Calculated properties

orthorhombic TaYN2O (001) surface [Pnma], 11.0 Å thick film
functional: r2SCAN+rVV10
E_vac − E_VBM: 5.2 eV